Simulation summary

Within PBEsol, Zn₂Ge₂TeSe (Pm, #6) is found to have a density of 6.480 g/cm³, a mean distance to the nearest neighbour of 2.643 Å, a mean distance from Te to its 6 nearest neighbours of 2.839 Å and a mean distance from Se to its 6 nearest neighbours of 2.717 Å.

Within PET-OMAD-S (machine-learned potential), MgV₂O₆ (C2/m, #12) is found to have a bulk modulus of 41 GPa.

Within BEEF-vdW, a substitutional Mn impurity at the Si site (Mn_Si) in B20 RuSi (1 in every 16 substituted) is found to have a net spin moment of the cell of 3 μB and a largest spin moment on one atom of 3.018 μB.

Within PBEsol+DMFT, NbMo(111) (Fd3̄m, #227) (film thickness 11.1 Å) is found to have a largest lasting moment of a d shell in the paramagnet of 0.179 μB, a largest instantaneous moment of a d shell of 1.815 μB and a mass enhancement of the quasiparticles of 1.118.